DFT results

r2SCAN predicts that O at the coincidence interface of Cu(111) with β-Si3N4(0001) (one solute atom per 0.50 nm², matched at 9:1 surface cells, rotated by 0°, Si3N4 strained by -0.3% and -0.3%) (remark: not checked against measurements; an idealized interface, with no sites tried inside the Si3N4; the fracture surfaces are metastable; the conductor would break within itself first; includes a transfer of charge that parted faces wouldn't have) has an E$_{FS}$^seg, bulk Cu interstitial site to Si$_3$N$_4$ fracture surface (negative if bound) of -1.22 eV.